At the DD-r²SCAN level, the Al–Si complex (Al_Si–Si_N) in β-silicon nitride (on the N site with 3 Si neighbours at a mean 1.73 Å, net spin 0 μB at charge +2 and 1 μB at charge +1) (remark: it has rearranged away from the named sites; one charge is never the lowest (negative U)) shows an E(2+/+) - E_VBM of 2.23 eV and an E_CBM - E(2+/+) of 4.72 eV.
At the harmonic transition-state theory on r²SCAN+rVV10//rev-vdW-DF2 level, CHCHCCHO* dissociation to CHCHCCO* + H* at the (100) surface of iridium (remark: the same calculation in rev-vdW-DF2 missed its lab check on barriers) shows a log10 k_f(200 °C) in s⁻¹ of 6.4, a log10 k_f(300 °C) in s⁻¹ of 7.8, a log10 k_f(400 °C) in s⁻¹ of 8.8 and a log10 of the backward rate constant in site⁻¹ s⁻¹ at 300 °C and unit coverages of 7.1.
According to RPBE//r²SCAN+rVV10, the etch step (*Ge)2(*GeH)Ge(SH) + HCl(g) → (*Ge)(*GeH)GeCl(SH) + *GeH (HCl breaking the Ge-Ge back bond) on Ge(100)-(2×1) with one SH and one H on each dimer, all SH on the same side of the dimer row (at a site where one Ge atom starts bonded to S at 2.26, Ge at 2.45, Ge at 2.46, Ge at 2.50 Å, 1.28 nm² cell) (remark: r2SCAN+rVV10 missed its lab check on barriers; a lower path may exist) has an energy barrier from the adsorbed state of 1.50 eV, a transition-state energy relative to the separated reactants of 1.68 eV, a transition-state energy relative to the final state, E_TS − E_FS of 0.75 eV and an overall activation barrier (maximum energy increase from any state to a subsequent one) of 1.68 eV.
According to binary-encounter-Bethe (BEB) theory on Hartree-Fock orbitals with an ωB97M-V threshold, gaseous PdMe2(PMe3) (name: dimethyl(trimethylphosphine)palladium) (remark: not checked against measurements) has a rate coefficient for ionization by electron impact (Maxwell–Boltzmann distribution, k_BT_e = 2 eV) of 9.7e-16 m³/s, a rate coefficient for ionization by electron impact (Maxwell–Boltzmann distribution, k_BT_e = 3 eV) of 6.2e-15 m³/s, a rate coefficient for ionization by electron impact (Maxwell–Boltzmann distribution, k_BT_e = 5 eV) of 3.5e-14 m³/s and a rate coefficient for ionization by electron impact (Maxwell–Boltzmann distribution, k_BT_e = 10 eV) of 1.7e-13 m³/s.
According to LAK on r²SCAN geometries, a Zn atom (bonded to 5 O at 1.88 to 2.29 Å) in amorphous ternary oxide containing indium and zinc in a mole ratio of 2 to 1 (defect-free, quenched sample 8) (remark: such values missed their lab check; a learned potential made the glass) has a nuclear quadrupole coupling constant C_Q of ⁶⁷Zn of -20.4 MHz.
According to DFT-r2SCAN, an O atom (bonded to 2 In and 1 Ga; 1.83 Å from the defect) at interstitial H (charge -1; as a hydroxyl; nearest metals In at 2.4 Å, Zn at 2.4 Å, In at 2.5 Å, Ga at 2.6 Å and In at 3.1 Å) in amorphous In-Ga-Zn oxide (In:Ga:Zn = 3:2:1) (remark: such values missed their lab check; a learned potential made the glass; metals trap two of the electrons, and in HSE06 such forms are almost never as stable as charge +1) has an electric quadrupole coupling constant C_Q of the O-17 nucleus of 4.99 MHz and an asymmetry parameter of the nuclear quadrupole interaction of 0.48.
According to LAK ΔSCF on r²SCAN geometries, a Zn atom (neighbours O at 1.93, 1.94, 2.09 and 2.19 Å; nearest metal Zn at 2.80 Å; 3.3 Å from the defect) at an O vacancy (charge +2; the missing O was bonded to 4 Zn; nearest metals Zn at 2.0 Å, Zn at 2.2 Å, Zn at 2.6 Å, Zn at 2.9 Å and Zn at 3.3 Å) in amorphous ternary oxide containing gallium and zinc in a mole ratio of 1 to 5 (remark: not checked against measurements; a learned potential made the glass; without the cell's charged background, about 0.2 eV higher per unit of positive charge) has a Zn 2p XPS binding energy shift vs. the mean over Zn atoms in the defect-free film of 0.63 eV.
At the DFT-PBEsol level, wurtzite-type GaN with lutetium substituted on 33.3% of the cation sites ((0001) film at +2% biaxial strain, one quasi-random Ga32Lu16N48 cell, uniform polarization reversal through the layered hexagonal structure) (remark: not checked against measurements) shows a transition-state energy for polarization switching, relative to the initial polar state of 232.5 meV per formula unit, an energy of the switched state relative to the initial state, with the dopant sites unchanged of 1.2 meV per formula unit and a P_s = ΔP/2 along the c axis of 100.8 μC/cm².
According to DFT-PBEsol, polar orthorhombic (Pca21) HfO2 with La on 3.12% of the cation sites and P on 3.12% of the cation sites (stress-free, one quasi-random Hf30LaPO64 cell, lowest unconstrained path found for polarization reversal in 32 formula units) (remark: not checked against measurements) has a transition-state energy for polarization switching, relative to the initial polar state of 22.1 meV per formula unit.
According to RPBE//rev-vdW-DF2, CNH2 surface species on a NiAl(100) slab with aluminum termination (remark: the same calculation in rev-vdW-DF2 missed its lab check) has a formation energy referenced to gas-phase CH4, NH3 and H2 of 2.10 eV.
At the r²SCAN+rVV10 level, O3 on the As-dimer-terminated GaAs(100)-(2×2) surface with one H on each dimer (coverage 0.78 per nm², reacted: split into O2 (on As and Ga) and O (on As and Ga), 1 O-O bond opened) (remark: not checked against measurements; other products may be lower) shows a ΔE_ads, reactive, from the gas phase (exothermic < 0) of -4.66 eV.
According to rev-vdW-DF2, an ordered monolayer of the amine C10H6F17N (R-NH2 → RNH2*, R = 1H,1H,2H,2H-perfluorodecyl) on bare rutile GeO2(110) (2.24 molecules per nm², 2 per cell) (remark: this kind of calculation missed its lab check; sensitive to the slab's thickness) has a coating thickness t (highest atom of the surface before coating to highest atom of the monolayer, H ignored) of 9.1 Å.
At the RPBE//r²SCAN+rVV10 level, the etch step (*O)SiF3 + Cl2(g) → *OCl + SiClF3(g) (Cl2 breaking the last Si-O back bond; once the site has reacted with 1 HF) on α-quartz SiO2(0001) carrying 9.7 F per nm² (1.44 nm² cell) (remark: not checked against measurements) shows a ΔE_ads before reaction (negative if bound) of 0.13 eV, a reaction energy from the separated reactants to the separated products of 1.02 eV, an energy change from the separated reactants to the products as adsorbed, desorption not included of 1.38 eV and an energy change on desorption of the gaseous product of -0.36 eV.
At the ωB97M-V/SMD//B3LYP-D4 level, TS1 for hydrolysis of the Si-N bond by water in the silicon nitride cluster SiF3-NHSiF3, aqueous (3 further explicit waters, in pure water, associative path; at this point: Si-O forms) shows a Wiberg bond order between the central Si and the leaving N of 0.78, a q_IAO(central Si) of 2.07 e, an IAO charge q(N) of the leaving atom of -1.23 e and a Wiberg bond order (WBO) of the forming silicon–oxygen bond of 0.11.
According to ωB97X-D3(BJ), gaseous Ru(CH3)2(CO)2 has a magnitude of the dipole moment of 2.13 D.
According to DFT-HSE06, Te on Si's site next to Te on Si's site in diamond cubic Si in Fd-3m (charge +1, spin 1/2, about C3v symmetry, nucleus: Si with 4 Si at 2.36 Å, 4.48 Å from the atom with the most spin, mean of 3 alike) (remark: probably depends on the cell's size; the isotropic part lacks core polarization) has a ²⁹Si isotropic hyperfine coupling constant of -18.9 MHz and an anisotropic part b of the silicon-29 hyperfine interaction (where A∥ = a + 2b) of 0.11 MHz.
At the r²SCAN on r²SCAN+rVV10 geometries level, a substrate-free Hf0.5Zr0.5O2 film 6 cation layers thick, cut parallel to the (101) plane of the tetragonal P42/nmc crystal (indexed on a 3.6 × 3.6 × 5.2 Å cell, Hf and Zr in alternate planes, 1×2 cell, bare, doped with 2 Y for Hf and 1 O vacancy per 90 Å² cell, dopants in the second cation layer at the face with the lower vacuum level before doping) (remark: not checked against measurements) shows a solution energy with chemical potentials set by bixbyite-type Y2O3 and m-HfO2 of -0.729 eV per Y and a vacuum-level step of the doped film minus that of the undoped film (each as the originally higher-level face minus the other) of 0.31 eV.
At the harmonic transition-state theory on rev-vdW-DF2 level, the decomposition of SiH3CH3* to SiH2CH3* + H* over silicon-terminated Mo3Si(110) with preadsorbed fluorine (17.7 atoms/nm²) (1.35 nm² cell) (remark: this method missed its lab check on clean surfaces' barriers; the surface itself rearranges; the layer rearranges into a higher form than its reference, and a lower one may exist; an adsorbed state may be short-lived) shows a log10 of the backward rate constant in site⁻¹ s⁻¹ at 300 °C and unit coverages of 2.7.
At the ωB97M-V/SMD//B3LYP-D4 level, the second transition state in the aqueous cleavage of the Al-N bond of AlF2(H2O)-NHAl(OH)2(H2O) (a cluster model of AlN) by HF with H3O⁺ (3 further explicit waters, etchant at 1 mol/L, its parts already together, a path on which the metal first binds the new group; at this point: Al-N breaks) shows a Wiberg bond order between the central Al and the leaving N of 0.07, a q_IAO(central Al) of 1.63 e and an IAO charge q(N) of the leaving atom of -1.09 e.
At the PBEsol ΔSCF on r²SCAN+rVV10 geometries level, an N atom (bonded to 3 H, and to Pt of the surface) of intact adsorbed NH3 on bare Pt(111) surface (coverage 0.94 per nm²) shows a BE(N 1s) relative to the Fermi edge with single-line experimental calibration of 400.02 eV.
According to r²SCAN molecular dynamics, the recoil ejection of GeH2SiF3 from the surface of hydrogen-terminated Si0.5Ge0.5 (100)-(2×1) with singly capped dimer atoms, modified by adding 4.9 × 10¹⁴ cm⁻² of HF (kick along the outward normal to the group GeH2SiF3 as a whole, which has 1 Ge-Si bond to the surface and whose Ge lies 1.66 Å below the highest atom, 1.22 nm² cell at 0 K, one trajectory after a recoil of 4.507 eV) (remark: may be off, as the trajectory didn't conserve energy well) has a max atomic displacement (slab atoms, at the time of GeH2SiF3 escape) of 0.76 Å.
At the DFT-r2SCAN level, BAs (F-43m) with S on 1.56% of the As sites (5.7×10²⁰ cm⁻³) (periodic array of neutral dopants, at the undoped r2SCAN lattice, no spin-orbit coupling) (remark: the same calculation in HSE06 missed its lab check) shows a computed change in the gap between the host-like VBM and CBM on doping of -0.029 eV.
At the RPBE//rev-vdW-DF2 level, the loss of one I atom from adsorbed SiClI2 to the Co/Si-terminated CoSi2(110) surface, leaving SiClI* and I* (remark: the saddle has no imaginary mode on a rigid slab) shows an activation energy (E_a) relative to the adsorbed reactant state of 0.06 eV.
According to DFT-r2SCAN, an O atom (bonded to 4 In; 2.90 Å from the defect) at interstitial H (charge -1; as H on metal; nearest metals In at 1.9 Å, In at 1.9 Å, In at 3.1 Å, In at 3.3 Å and Zn at 3.4 Å) in amorphous ternary oxide containing indium and zinc in a mole ratio of 5 to 1 (remark: such values missed their lab check; a learned potential made the glass; usually not the lowest form at this charge) has an electric quadrupole coupling constant C_Q of the O-17 nucleus of 2.14 MHz and an asymmetry parameter of the nuclear quadrupole interaction of 0.74.